DFT-r2SCAN run on HfVC in Pmn21 finished: total EPC strength λ = 0.809, mean free path of electrons at 300 K = 2.159 nm
DFT-PBEsol run on Zr4SiC2P in P-6m2, hexagonal finished: ρ_calc = 5.963 g/cc, mean nearest-neighbour distance = 2.420 Å, unit-cell parameter a = 3.358 Å, c = 12.77 Å, average distance from the Si site to its 6 nearest neighbors = 2.824 Å
DFT-PBEsol run on SiGe in Pnnm finished: enthalpy of formation = 0.03 eV/atom
DFT-HSE06 run on NaIn2GaI4 (sodium indium gallium iodide) in P2/m, monoclinic, [001] axis strained uniaxially by -1.5% finished: calculated minimum vertical band gap = 1.919 eV
WC run on CuTi2SbP2 in Pmm2, orthorhombic finished: calculated band gap = 0.00 eV
r²SCAN+rVV10 run on inverse Heusler Mn2RuSn, -1.5% biaxial (111) strain at constant perpendicular cell length finished: mean density of states in a window of roughly ±0.2 eV centred on EF = 0.358 states/eV per atom, mean magnitude of the group velocity on the Fermi surface = 4.523 10⁵ m/s, spin polarization near EF = 44.78 %, maximum local spin moment = 3.948 μB
DFT-PBEsol run on Pt-Ni-Li-Au compound Pt4Ni6LiAu in I4/mmm, tetragonal finished: ρ_calc = 14.55 g/cc, mean nearest-neighbour distance = 2.594 Å, unit-cell parameter a = 3.753 Å, c = 21.65 Å, average distance from the Ni site to its 12 nearest neighbors = 2.620 Å
DFT-PBEsol run on HfVInN (hafnium vanadium indium nitride) in P-3m1, trigonal finished: mean density of states in a window of roughly ±0.2 eV centred on EF = 0.505 states/eV per atom, isotropic shear modulus μ (Hill approximation) = 84.62 GPa, Young's modulus E in the Hill approximation = 214.9 GPa, elastic modulus C11 = 262.1 GPa, elastic modulus C12 = 106.3 GPa, elastic modulus C13 = 101.3 GPa
DFT-PBEsol run on KRhF6 (potassium rhodium fluoride) in R-3, rhombohedral, at a pressure of 5 GPa (remark: without LO-TO splitting) finished: highest optical phonon frequency at Γ = 647 cm⁻¹
DFT-HSE06 run on Ti3Te (titanium telluride) in P6_3/mmc, hexagonal (remark: doubtful: it includes the strain energy of another functional's geometry) finished: ΔE (vs. Pm-3n phase) = 67.27 meV per atom
BLYP run on Ni-Ga-Al-In compound Ni6Ga4AlIn in I4/mmm, tetragonal finished: mean density of states in a window of roughly ±0.4 eV centred on EF = 0.420 states/eV per atom
DFT-r2SCAN run on 4H-Ag in P63/mmc, +2% biaxial strain in the (0001) plane, other dimensions held finished: mean nearest-neighbour distance = 2.917 Å, shortest Ag nearest-neighbour distance = 2.917 Å, largest Ag–ligand distance in the first coordination shell = 2.968 Å